Task: estimate the r²SCAN result for Ca2GaSn (Amm2).
Answer: elastic constant C44 20.7 GPa, elastic constant C55 34.7 GPa and elastic constant C66 38.3 GPa

Task: estimate the r²SCAN result for edenharterite As3PbS6Tl.
Answer: elastic constant C44 7.1 GPa, elastic constant C55 8.8 GPa and elastic constant C66 14.8 GPa

Task: estimate the r²SCAN result for AuSiSrZn2 (I4mm).
Answer: elastic constant C11 140 GPa, elastic constant C12 29.1 GPa, elastic constant C13 58.3 GPa, elastic constant C33 128 GPa, elastic constant C44 41.5 GPa and elastic constant C66 31.3 GPa

Task: estimate the r2SCAN+rVV10 result for GaTe4V2 (C2/m).
Answer: elastic constant C11 77.3 GPa, elastic constant C12 22.8 GPa, elastic constant C13 25.1 GPa, elastic constant C22 93.6 GPa, elastic constant C23 34.0 GPa and elastic constant C33 82.7 GPa

Q: What does r2SCAN+rVV10 give for Mo2O11V2 (R-3m)?
A: The elastic constant C11 is 181 GPa, the elastic constant C12 is 89.4 GPa, the elastic constant C13 is 35.2 GPa, the elastic constant C33 is 54.5 GPa, the elastic constant C44 is 24.2 GPa and the elastic constant C14 is -10.6 GPa.

Q: What does r²SCAN give for Au6ZnZr (C2/m)?
A: The elastic constant C11 is 212 GPa, the elastic constant C12 is 138 GPa, the elastic constant C13 is 112 GPa, the elastic constant C22 is 167 GPa, the elastic constant C23 is 133 GPa and the elastic constant C33 is 190 GPa.

Task: estimate the r²SCAN result for NiPPd (P4/nmm) (remark: elastically unstable).
Answer: elastic constant C11 182 GPa, elastic constant C12 151 GPa, elastic constant C13 161 GPa, elastic constant C33 294 GPa, elastic constant C44 12.3 GPa and elastic constant C66 -29.9 GPa

Task: estimate the r²SCAN result for NiSe5Zn4 (P1).
Answer: elastic constant C44 29.4 GPa, elastic constant C55 34.1 GPa, elastic constant C66 22.0 GPa, elastic constant C14 14.2 GPa, elastic constant C15 2.6 GPa and elastic constant C16 -2.7 GPa

Q: What does r²SCAN give for AgHf2O8Te (Cmmm) (remark: elastically unstable)?
A: The elastic constant C44 is -7.5 GPa, the elastic constant C55 is 64.3 GPa and the elastic constant C66 is 45.0 GPa.

Q: What does r²SCAN give for AlInMg14 (P4/mmm)?
A: The elastic constant C11 is 78.5 GPa, the elastic constant C12 is 17.9 GPa, the elastic constant C13 is 31.5 GPa, the elastic constant C33 is 63.9 GPa, the elastic constant C44 is 27.6 GPa and the elastic constant C66 is 19.4 GPa.

Q: What does r²SCAN give for AgIn3Pt4Sr2 (P-4m2)?
A: The elastic constant C11 is 106 GPa, the elastic constant C12 is 70.3 GPa, the elastic constant C13 is 85.8 GPa, the elastic constant C33 is 138 GPa, the elastic constant C44 is 22.9 GPa and the elastic constant C66 is 29.3 GPa.

Q: What does r²SCAN give for Cl2H12Sr7 (P-6)?
A: The elastic constant C11 is 77.5 GPa, the elastic constant C12 is 21.9 GPa, the elastic constant C13 is 20.8 GPa, the elastic constant C33 is 83.9 GPa and the elastic constant C44 is 29.5 GPa.